First-principles data

SrAg2F8 (space group I422) by r2SCAN+SOC → spin-splitting energy ΔE (VB) 0.00 meV, SOC-induced conduction-band spin splitting 0.00 meV
Th2NpN5 (space group #15) by r2SCAN+SOC → spin-splitting energy ΔE (VB) 0.00 meV, spin-splitting parameter α of the valence band 0.00 eV Å, SOC-induced conduction-band spin splitting 0.00 meV, conduction-band spin-splitting coefficient α 0.00 eV Å
La7YAl8O24 (space group #221) by r2SCAN+SOC → spin-splitting energy ΔE (VB) 0.00 meV, spin-splitting parameter α of the valence band 0.00 eV Å, SOC-induced conduction-band spin splitting 0.00 meV, conduction-band spin-splitting coefficient α 0.00 eV Å
C12H15Br3 (space group P-1) by r2SCAN+SOC → spin-splitting energy ΔE (VB) 0.00 meV, spin-splitting parameter α of the valence band 0.00 eV Å, SOC-induced conduction-band spin splitting 0.00 meV, conduction-band spin-splitting coefficient α 0.00 eV Å